1. amorphous In-Ga-Zn oxide (In:Ga:Zn = 3:2:1), O atom (bonded to 3 In; 2.36 Å from the defect) at interstitial H (charge -1; as a hydroxyl; nearest metals Ga at 2.4 Å, In at 2.5 Å, In at 2.8 Å, In at 3.0 Å and In at 3.6 Å): HSE06 on r2SCAN geometries (remark: such values missed their lab check; a learned potential made the glass; it may ionize in a larger cell; metals trap two of the electrons, and in HSE06 such forms are almost never as stable as charge +1) NQCC C_Q for ¹⁷O 5.33 MHz
2. non-crystalline In–Ga–Zn oxide with [In]:[Ga]:[Zn] = 1:2:1, O atom (bonded to 1 In and 2 Ga at 1.88 to 2.15 Å), pristine, quenched model 7: r2SCAN (remark: such values missed their lab check; a learned potential made the glass; the sign means little, as η is near 1) NQCC C_Q for ¹⁷O 3.69 MHz, asymmetry ηQ of the quadrupole coupling tensor 0.97
3. amorphous gallium zinc oxide with an atomic Ga:Zn ratio of 5:1, O atom (bonded to 3 Ga; 2.43 Å from the defect) at an O vacancy holding one H (charge +1; as H on metal; the missing O was bonded to 3 Ga; nearest metals Ga at 1.8 Å, Ga at 1.8 Å, Ga at 2.0 Å, Zn at 2.9 Å and Ga at 3.0 Å): LAK on r2SCAN geometries (remark: such values missed their lab check; a learned potential made the glass) NQCC C_Q for ¹⁷O 4.25 MHz
4. amorphous In-Ga-Zn oxide (In:Ga:Zn = 2:1:3), O atom (bonded to 2 In and 1 Ga; 2.60 Å from the defect) at an O vacancy holding two H (charge +2; as one H on metal and a hydroxyl; the missing O was bonded to 3 In and 1 Zn; nearest metals In at 2.0 Å, Zn at 2.3 Å, In at 2.4 Å, In at 2.8 Å and Zn at 2.8 Å): LAK on r2SCAN geometries (remark: such values missed their lab check; a learned potential made the glass) NQCC C_Q for ¹⁷O 4.08 MHz
5. amorphous Ga2O3, O atom (bonded to 3 Ga at 1.83 to 2.00 Å) (the higher in coupling of 2 such), pristine, quenched model 7: r2SCAN (remark: such values missed their lab check; a learned potential made the glass) NQCC C_Q for ¹⁷O 5.02 MHz, asymmetry ηQ of the quadrupole coupling tensor 0.38
6. non-crystalline In–Ga–Zn oxide with [In]:[Ga]:[Zn] = 4:1:1, O atom (bonded to 4 In; 3.18 Å from the defect) at an O vacancy holding two H (charge +2; as one H on metal and a hydroxyl; the missing O was bonded to 3 In; nearest metals In at 2.1 Å, In at 2.1 Å, In at 2.2 Å, In at 3.0 Å and In at 3.5 Å): r2SCAN (remark: such values missed their lab check; a learned potential made the glass; the structure isn't a minimum in HSE06) NQCC C_Q for ¹⁷O 1.61 MHz, asymmetry ηQ of the quadrupole coupling tensor 0.62
7. amorphous In-Ga oxide (In:Ga = 2:1), O atom (bonded to 3 In; 2.77 Å from the defect) at an O vacancy with one H 4.3 Å away (charge -1; as H on metal; the missing O was bonded to 2 In and 1 Ga; the metals nearest to the vacant site are In at 1.8 Å, In at 2.0 Å, In at 2.2 Å, In at 2.3 Å and In at 3.8 Å): r2SCAN (remark: such values missed their lab check; a learned potential made the glass; it may ionize in a larger cell; metals trap two of the electrons, and in HSE06 such forms are almost never as stable as charge +1) NQCC C_Q for ¹⁷O 5.08 MHz, asymmetry ηQ of the quadrupole coupling tensor 0.88
8. amorphous Ga-Zn oxide (Ga:Zn = 1:1), O atom (bonded to 1 Ga and 2 Zn; 2.52 Å from the defect) at an O vacancy holding two H (charge +2; as one H on metal and a hydroxyl; the missing O was bonded to 2 Ga and 1 Zn; nearest metals Zn at 1.7 Å, Ga at 1.8 Å, Ga at 3.0 Å, Ga at 3.1 Å and Ga at 3.6 Å): HSE06 on r2SCAN geometries (remark: such values missed their lab check; a learned potential made the glass; includes a lasting rearrangement of the glass) NQCC C_Q for ¹⁷O 4.04 MHz
9. amorphous InGaZnO4 (cooled at 3 K/ps), O atom (bonded to 1 In and 3 Zn at 1.85 to 2.13 Å), defect-free, quenched sample 6: r2SCAN (remark: such values missed their lab check; a learned potential made the glass; the sign means little, as η is near 1) NQCC C_Q for ¹⁷O 2.65 MHz, asymmetry ηQ of the quadrupole coupling tensor 0.90
10. amorphous indium zinc oxide with an atomic In:Zn ratio of 1:2, O atom (bonded to 2 In and 2 Zn; 2.83 Å from the defect) at an O vacancy holding one H (charge +1; as H on metal; the missing O was bonded to 2 In and 1 Zn; nearest metals Zn at 1.8 Å, In at 2.0 Å, In at 2.3 Å, In at 3.2 Å and Zn at 3.5 Å): LAK on r2SCAN geometries (remark: such values missed their lab check; a learned potential made the glass) NQCC C_Q for ¹⁷O 3.14 MHz
11. non-crystalline In–Ga–Zn oxide with [In]:[Ga]:[Zn] = 2:3:1, O atom (bonded to 1 In and 2 Ga; 3.08 Å from the defect) at an O vacancy holding one H (charge +1; as H on metal; the missing O was bonded to 1 In and 2 Ga; nearest metals Ga at 1.8 Å, In at 1.9 Å, Ga at 2.8 Å, Ga at 3.3 Å and Ga at 3.4 Å): HSE06 on r2SCAN geometries (remark: such values missed their lab check; a learned potential made the glass) NQCC C_Q for ¹⁷O 5.39 MHz
12. amorphous In-Ga-Zn oxide (In:Ga:Zn = 1:3:6), O atom (bonded to 2 In and 2 Zn; 2.59 Å from the defect) at an O vacancy holding one H (charge -1; as H on metal; the missing O was bonded to 1 Ga and 3 Zn; nearest metals Ga at 1.8 Å, Zn at 2.0 Å, Zn at 2.0 Å, Zn at 2.6 Å and In at 3.3 Å): r2SCAN (remark: such values missed their lab check; a learned potential made the glass; it may ionize in a larger cell; metals trap two of the electrons, and in HSE06 such forms are almost never as stable as charge +1; the sign means little, as η is near 1) NQCC C_Q for ¹⁷O 2.02 MHz, asymmetry ηQ of the quadrupole coupling tensor 0.97